When zinc-blende-type GaN alloyed with Li and Ta at cation fractions of 8.33% and 8.33%, respectively (stress-free, one quasi-random Ga40Li4Ta4N48 cell) is calculated with r2SCAN+rVV10, the unit-cell volume per cation site is 23.12 Å³. We ran r2SCAN+rVV10 on AlN:Li,Ta (12.5 and 12.5 cat%, respectively), layered hexagonal structure with the layers fixed flat (stress-free, one quasi-random Al36Li6Ta6N48 cell) and found that its unit-cell volume per cation site is 20.55 Å³ and its lattice parameter ratio c/a is 1.264. We ran r2SCAN+rVV10 on Gd-substituted polar orthorhombic Hf0.25Zr0.75O2 with Gd on 6.25% of cation sites and 1.56% of the O sites vacant to compensate it (stress-free, one quasi-random Zr23Hf7Gd2O63 cell, uniform polarization reversal through the tetragonal structure) (remark: 4f levels left out) and found that its transition-state cell volume normalized per cation site is 34.16 Å³ and its theoretical electronic band gap (at the transition state) is 4.07 eV. When polar orthorhombic (Pca21) Hf0.5Zr0.5O2 with Se on 1.56% of the anion sites (stress-free, one quasi-random Hf16Zr16O63Se cell, lowest unconstrained path found for polarization reversal in 32 formula units) is calculated with r2SCAN+rVV10, the transition-state cell volume normalized per cation site is 33.97 Å³ and the theoretical electronic band gap (at the transition state) is 3.44 eV. We ran r2SCAN+rVV10 on Al-substituted polar orthorhombic ZrO2 with Al on 12.5% of cation sites and 3.12% of the O sites vacant to compensate it ((111) film at 0% biaxial strain, one quasi-random Zr28Al4O62 cell) (remark: the polar phase is strongly distorted) and found that its unit-cell volume per cation site is 33.34 Å³, its average anion off-centring along the polar direction, relative to the fluorite sites is 0.170 Å and its average in-plane stress (positive = tensile, negative = compressive) is -0.2 GPa. When antipolar Pbca-HfO2 with 12.5% of the host cations replaced by aluminum and 3.12% of the oxygen sites left vacant to compensate (clamped to the polar phase's (111) plane at +2% biaxial strain, in its own lowest orientation, one quasi-random Hf28Al4O62 cell) is calculated with r2SCAN+rVV10, the unit-cell volume per cation site is 33.07 Å³ and the average in-plane stress (positive = tensile, negative = compressive) is 6.0 GPa. We ran r2SCAN+rVV10 on rs-AlN with 16.7 cation% B and 16.7 cation% Lu (stress-free, one quasi-random Al32B8Lu8N48 cell) and found that its unit-cell volume per cation site is 18.91 Å³. When cation-deficient rocksalt Zn0.67Mg0.33O with 12.5% Y and 6.25% compensating vacancies on the cation sublattice (stress-free, one quasi-random Zn23Mg16Y6O48 cell) is calculated with r2SCAN+rVV10, the unit-cell volume per cation site is 20.24 Å³. When polar orthorhombic (Pca21) ZrO2 with Y on 9.38% of the cation sites and V on 9.38% of the cation sites (stress-free, one quasi-random Zr26Y3V3O64 cell, lowest unconstrained path found for polarization reversal in 32 formula units) is calculated with r2SCAN+rVV10 (remark: the polar phase is strongly distorted), the transition-state cell volume normalized per cation site is 34.41 Å³ and the theoretical electronic band gap (at the transition state) is 2.38 eV. We ran r2SCAN+rVV10 on planar-constrained hexagonal h-ZnO with 25% of the cations replaced by Cd (clamped to the wurtzite phase's (0001) plane at +3% biaxial strain, one quasi-random Zn36Cd12O48 cell) and found that its unit-cell volume per cation site is 23.87 Å³, its lattice parameter ratio c/a is 1.379 and its average in-plane stress (positive = tensile, negative = compressive) is -7.3 GPa. When Sc-substituted polar orthorhombic Hf0.5Zr0.5O2 with Sc on 12.5% of cation sites and 3.12% of the O sites vacant to compensate it ((001) film at 0% biaxial strain, one quasi-random Hf14Zr14Sc4O62 cell, uniform polarization reversal with oxygen crossing the cation planes, through Pbcm) is calculated with r2SCAN+rVV10, the transition-state cell volume normalized per cation site is 32.97 Å³ and the theoretical electronic band gap (at the transition state) is 3.61 eV. When wurtzite-type AlN with beryllium substituted on 4.17% and zirconium on 4.17% of the cation sites (stress-free, one quasi-random Al44Be2Zr2N48 cell, lowest unconstrained path found for polarization reversal in 48 formula units) is calculated with r2SCAN+rVV10, the transition-state cell volume normalized per cation site is 21.29 Å³, the c/a (TS) is 1.604 and the theoretical electronic band gap (at the transition state) is 3.72 eV. When charge-compensated Al/Gd co-doped polar orthorhombic Hf0.5Zr0.5O2 (Pca2_1) with Al on 3.12% and Gd on 3.12% of cation sites and vacancies on 1.56% of O sites (stress-free, one quasi-random Hf15Zr15AlGdO63 cell, uniform polarization reversal through the tetragonal structure) is calculated with r2SCAN+rVV10 (remark: 4f levels left out), the transition-state cell volume normalized per cation site is 33.76 Å³ and the theoretical electronic band gap (at the transition state) is 4.38 eV. We ran r2SCAN+rVV10 on antipolar Hf0.5Zr0.5O2 (orthorhombic, Pbca, No. 61) with site occupancies of 6.25% Al (cation) and 3.12% Cl (anion) (stress-free, one quasi-random Hf15Zr15Al2O62Cl2 cell) and found that its unit-cell volume per cation site is 33.49 Å³. When planar-constrained hexagonal h-ZnO with 8.33% of the cations replaced by Be (clamped to the wurtzite phase's (0001) plane at -3% biaxial strain, one quasi-random Zn44Be4O48 cell) is calculated with r2SCAN+rVV10, the unit-cell volume per cation site is 23.27 Å³, the lattice parameter ratio c/a is 1.834 and the average in-plane stress (positive = tensile, negative = compressive) is -8.0 GPa. When polar orthorhombic (Pca21) ZrO2 with Ga on 6.25% of the cation sites and compensating vacancies on 1.56% of the O sites (clamped to the polar phase's (111) plane at 0% biaxial strain, in its own lowest orientation, one quasi-random Zr30Ga2O63 cell) is calculated with r2SCAN+rVV10, the unit-cell volume per cation site is 33.70 Å³ and the average in-plane stress (positive = tensile, negative = compressive) is -0.3 GPa. When ZrO2, orthorhombic Pbca, antipolar, V_O site fraction 3.12%, uncompensated (clamped to the polar phase's (111) plane at -2% biaxial strain, in its own lowest orientation, Zr32O62 cell) is calculated with r2SCAN+rVV10, the unit-cell volume per cation site is 32.81 Å³ and the average in-plane stress (positive = tensile, negative = compressive) is -7.4 GPa. We ran r2SCAN+rVV10 on wurtzite-type ZnS with cadmium substituted on 41.7% of the cation sites (stress-free, one quasi-random Zn28Cd20S48 cell) and found that its unit-cell volume per cation site is 43.12 Å³, its lattice parameter ratio c/a is 1.637 and its mean wurtzite u value is 0.3746. We ran r2SCAN+rVV10 on h-BN-like ZnO with 2.08% Ce and 2.08% compensating vacancies on the cation sublattice, constrained to be planar (stress-free, one quasi-random Zn46CeO48 cell) and found that its unit-cell volume per cation site is 22.43 Å³ and its lattice parameter ratio c/a is 1.307. When polar orthorhombic (Pca21) HfO2 with Ca on 3.12% of the cation sites and Ta on 6.25% of the cation sites (stress-free, one quasi-random Hf29Ta2CaO64 cell, uniform polarization reversal with the polar and spacer layers swapping roles) is calculated with r2SCAN+rVV10 (remark: another path to the same state is lower), the transition-state cell volume normalized per cation site is 35.28 Å³ and the theoretical electronic band gap (at the transition state) is 4.64 eV. We ran r2SCAN+rVV10 on polar orthorhombic (Pca21) Hf0.5Zr0.5O2 with Ba on 6.25% of the cation sites and Ta on 12.5% of the cation sites (stress-free, one quasi-random Hf13Zr13Ta4Ba2O64 cell, uniform polarization reversal through the tetragonal structure) and found that its transition-state cell volume normalized per cation site is 34.48 Å³ and its theoretical electronic band gap (at the transition state) is 3.79 eV. When polar orthorhombic (Pca21) Hf0.5Zr0.5O2 with Sc on 9.38% of the cation sites and V on 9.38% of the cation sites (stress-free, one quasi-random Hf13Zr13Sc3V3O64 cell, uniform polarization reversal through the tetragonal structure) is calculated with r2SCAN+rVV10, the transition-state cell volume normalized per cation site is 33.22 Å³ and the theoretical electronic band gap (at the transition state) is 2.31 eV. We ran r2SCAN+rVV10 on HfO2 + 6.25 at.% Sr + 6.25 at.% Mo (cation basis), orthorhombic Pbca, antipolar (stress-free, one quasi-random Hf28Sr2Mo2O64 cell) and found that its unit-cell volume per cation site is 33.35 Å³. We ran r2SCAN+rVV10 on rs-AlN with 4.17 cation% Li and 8.33 cation% Si (stress-free, one quasi-random Al42Si4Li2N48 cell) and found that its unit-cell volume per cation site is 16.32 Å³. We ran r2SCAN+rVV10 on AlN:Zn,Zr (8.33 and 8.33 cat%, respectively), layered hexagonal structure with the layers fixed flat (clamped to the wurtzite phase's (0001) plane at +1% biaxial strain, one quasi-random Al40Zn4Zr4N48 cell) and found that its unit-cell volume per cation site is 19.84 Å³, its lattice parameter ratio c/a is 1.403 and its average in-plane stress (positive = tensile, negative = compressive) is -21.5 GPa. We ran r2SCAN+rVV10 on wurtzite-type GaN with zinc substituted on 8.33% and germanium on 8.33% of the cation sites (stress-free, one quasi-random Ga40Zn4Ge4N48 cell, uniform polarization reversal through the layered hexagonal structure) and found that its transition-state cell volume normalized per cation site is 22.19 Å³, its c/a (TS) is 1.422 and its theoretical electronic band gap (at the transition state) is 1.60 eV.